First-principles data

| crystal | case | theory | remark | result |
|---|---|---|---|---|
| In-Ga-Zn oxide (amorphous, 2:3:1 metal atomic ratio) | O atom (bonded to 3 Ga; 3.24 Å from the defect) at an O vacancy (charge +2; the missing O was bonded to 2 In, 1 Ga and 1 Zn; nearest metals In at 2.0 Å, Zn at 2.0 Å, In at 2.4 Å, Ga at 2.6 Å and Ga at 3.6 Å) | HSE06 on r²SCAN geometries | such values missed their lab check; a learned potential made the glass | nuclear quadrupole coupling constant C_Q of ¹⁷O 5.74 MHz |
| amorphous In-Zn oxide (In:Zn = 1:2) | O atom (bonded to 1 In and 3 Zn; 3.77 Å from the defect) at interstitial H (charge -1; as a hydroxyl; nearest metals Zn at 2.5 Å, In at 2.8 Å, Zn at 2.9 Å, Zn at 3.1 Å and In at 3.1 Å) | LAK on r²SCAN geometries | such values missed their lab check; a learned potential made the glass; it may ionize in a larger cell; metals trap two of the electrons, and in HSE06 such forms are almost never as stable as charge +1 | nuclear quadrupole coupling constant C_Q of ¹⁷O 1.17 MHz |
| amorphous In-Ga-Zn oxide (In:Ga:Zn = 1:3:6) | O atom (neighbours Ga at 1.90 Å (which has 4 O), Zn at 1.99 Å (4 O), Zn at 2.07 Å (4 O), Zn at 2.10 Å (4 O); 2.2 Å from the defect) at an O vacancy (charge +2; the missing O was bonded to 2 Ga and 1 Zn; nearest metals Ga at 2.0 Å, Zn at 2.5 Å, Zn at 3.1 Å, Ga at 3.2 Å and Zn at 3.4 Å) | LAK on r²SCAN geometries | such values missed their lab check; a learned potential made the glass; includes a lasting rearrangement of the glass | nuclear quadrupole coupling constant C_Q of ¹⁷O -2.89 MHz; EFG tensor asymmetry 0.57 |
| amorphous Ga-Zn-O with Ga:Zn = 5:1 | O atom (bonded to 3 Ga; 3.74 Å from the defect) at an O vacancy with two H 2.7 and 4.2 Å away (charge +2; as one H on metal and a hydroxyl; the missing O was bonded to 3 Ga; the metals nearest to the vacant site are Ga at 2.0 Å, Ga at 2.1 Å, Ga at 2.4 Å, Ga at 2.8 Å and Ga at 3.4 Å) | LAK on r²SCAN geometries | such values missed their lab check; a learned potential made the glass | nuclear quadrupole coupling constant C_Q of ¹⁷O 6.02 MHz |
| amorphous In-Ga-Zn oxide (In:Ga:Zn = 3:1:1) | O atom (bonded to 1 In and 2 Zn; 2.65 Å from the defect) at an O vacancy holding one H (charge -1; as H on metal; the missing O was bonded to 3 In and 1 Zn; nearest metals In at 2.0 Å, Zn at 2.2 Å, In at 2.3 Å, In at 2.3 Å and Ga at 3.0 Å) | LAK on r²SCAN geometries | such values missed their lab check; a learned potential made the glass; it may ionize in a larger cell; metals trap two of the electrons, and in HSE06 such forms are almost never as stable as charge +1; includes a lasting rearrangement of the glass | nuclear quadrupole coupling constant C_Q of ¹⁷O 3.71 MHz |
| amorphous In-Ga-O with In:Ga = 1:5 | O atom (bonded to 3 Ga; 3.23 Å from the defect) at an O vacancy (charge +2; the missing O was bonded to 1 In and 2 Ga; nearest metals Ga at 2.2 Å, In at 2.3 Å, Ga at 2.7 Å, Ga at 2.9 Å and Ga at 3.3 Å) | LAK on r²SCAN geometries | such values missed their lab check; a learned potential made the glass | nuclear quadrupole coupling constant C_Q of ¹⁷O 3.78 MHz |
| In-Ga-Zn oxide (amorphous, 1:4:1 metal atomic ratio) | O atom (bonded to 1 In, 1 Ga and 1 Zn at 1.83 to 2.06 Å), melt-quench model no. 7, without defects | r²SCAN with semicore states | such values missed their lab check; a learned potential made the glass | nuclear quadrupole coupling constant C_Q of ¹⁷O 4.97 MHz |
| amorphous Ga-Zn-O with Ga:Zn = 2:1 | O atom (bonded to 2 Ga and 1 Zn; 3.00 Å from the defect) at an O vacancy (charge 0; the missing O was bonded to 2 Ga and 1 Zn; nearest metals Ga at 1.7 Å, Zn at 1.7 Å, Ga at 2.4 Å, Ga at 3.2 Å and Ga at 3.5 Å) | LAK on r²SCAN geometries | such values missed their lab check; a learned potential made the glass | nuclear quadrupole coupling constant C_Q of ¹⁷O 4.01 MHz |
| In-Ga-Zn oxide (amorphous, 5:1:6 metal atomic ratio) | O atom (bonded to 3 In and 1 Zn; 2.71 Å from the defect) at an O vacancy (charge +2; the missing O was bonded to 2 In and 2 Zn; nearest metals In at 2.2 Å, Zn at 2.5 Å, Zn at 2.5 Å, Zn at 2.9 Å and Zn at 3.2 Å) | HSE06 on r²SCAN geometries | such values missed their lab check; a learned potential made the glass; includes a lasting rearrangement of the glass | nuclear quadrupole coupling constant C_Q of ¹⁷O 2.58 MHz |
| amorphous In-Ga-O with In:Ga = 1:2 | O atom (bonded to 3 In; 3.54 Å from the defect) at an O vacancy (charge +2; the missing O was bonded to 1 In and 2 Ga; nearest metals Ga at 1.8 Å, In at 2.1 Å, Ga at 2.6 Å, Ga at 3.2 Å and In at 3.3 Å) | LAK on r²SCAN geometries | such values missed their lab check; a learned potential made the glass; includes a lasting rearrangement of the glass | nuclear quadrupole coupling constant C_Q of ¹⁷O 4.36 MHz |
| amorphous In-Ga-O with In:Ga = 2:1 | O atom (bonded to 3 In; 3.61 Å from the defect) at an O vacancy (charge +2; the missing O was bonded to 2 In and 1 Ga; nearest metals In at 2.2 Å, In at 2.2 Å, Ga at 2.9 Å, In at 3.1 Å and Ga at 3.2 Å) | LAK on r²SCAN geometries | such values missed their lab check; a learned potential made the glass | nuclear quadrupole coupling constant C_Q of ¹⁷O 5.84 MHz |
| In-Ga-Zn oxide (amorphous, 10:1:1 metal atomic ratio) | O atom (bonded to 4 In; 3.20 Å from the defect) at interstitial H (charge -1; as H on metal; nearest metals In at 1.8 Å, Zn at 2.2 Å, In at 2.8 Å, In at 3.2 Å and In at 3.2 Å) | DFT-r2SCAN | such values missed their lab check; a learned potential made the glass; usually not the lowest form at this charge; includes a lasting rearrangement of the glass | nuclear quadrupole coupling constant C_Q of ¹⁷O 1.16 MHz; EFG tensor asymmetry 0.07 |